With r²SCAN, we obtain for SrW2S6 (space group C2/m) an optical absorption threshold at 10 per micron of 1.198 eV, an optical reflectivity at a wavelength of 589 nm of 31.16 %, a 589 nm refractive index of 3.113, an imaginary part of the refractive index at 589 nm of 1.083, a 193 nm refractive index of 2.033 and an imaginary part of the refractive index at 193 nm of 1.738.
With r²SCAN, we obtain for GaNaTe₂ (space group P4̄m2) (using the AgGaTe₂ cell parameters) an optical absorption threshold at 10 per micron of 2.785 eV, an optical reflectivity at a wavelength of 589 nm of 23.53 %, a 589 nm refractive index of 2.845, an imaginary part of the refractive index at 589 nm of 0.311, a 193 nm refractive index of 1.991 and an imaginary part of the refractive index at 193 nm of 2.180.